Simulation summary

[DFT-HSE06] Ce-Ga compound CeGa2 (space group #191): density of states N(E) averaged over approximately E_F ± 0.2 eV = 0.400 states/eV per atom, spin polarization near the Fermi level = 0.51 %, largest local spin magnetic moment μ_spin = 0.972 μ_B
[r2SCAN+rVV10] cesium actinium sulfide (CsAcS2) (space group #166), (11-20)-oriented surface, d_slab = 6.6 Å: E_vac − E_CBM = 1.78 eV